Simulation summary

Task: estimate the DFT (r2SCAN) result for trigonal intermetallic Ag3Zn4Ga2 (No. 156).
Answer: perceptual lightness L* 91, a* value 0.00, CIELAB b* 0.00 and C* (CIELAB color) 1

Q: What does DFT (r2SCAN) give for hexagonal intermetallic Ti3Ni2Zn3 (No. 189)?
A: The unscreened intraband plasma energy is 3.69 eV, the minimum Drude plasma frequency over polarization directions is 2.81 eV, the lowest plasmon energy is 14.75 eV, the localised surface plasmon Q factor (−ε1/ε2) for 633 nm light is 0.14, the opaque-surface solar absorptance α_sol is 40 % and the visible light transmittance of a 10 nm film is 23 %.

Task: estimate the hybrid DFT (HSE06) result for trigonal bismuth nickel protactinium oxide (BiNiPaO6) (No. 149).
Answer: calculated minimum direct band gap 2.94 eV and calculated band gap in the presence of spin-orbit coupling 2.79 eV

Task: estimate the r2SCAN+rVV10 shifted to the HSE06 gap result for monoclinic Se4TeTi (No. 12).
Answer: long-wavelength index of refraction 4.62, clamped-ion dielectric permittivity ε(∞) 21.3, optical constant n at 589 nm 2.83, static electronic birefringence 2.026, double refraction for 589 nm light 2.029 and direct optical absorption onset E_onset at 1 μm⁻¹ 0.72 eV

Q: What does DFT (r2SCAN) give for tetragonal intermetallic Y2Rh3IrGa4 (No. 115)?
A: The R(450 nm) is 56 %, the R(550 nm) is 53 %, the R(633 nm) is 54 % and the R(650 nm) is 56 %.

Task: estimate the DFT (r2SCAN) result for hexagonal intermetallic CeNiSn (No. 194).
Answer: ρ × λ (worst axis) 32.8 ×10⁻¹⁶ Ω m²

Task: estimate the DFT (r2SCAN) result for monoclinic FeOSSr (No. 11).
Answer: ΘCW -230 K

Q: What does DFT (r2SCAN) give for orthorhombic manganese sulfide (MnS) (No. 38)?
A: The magnetization M is 0.0 Bohr magnetons per atom.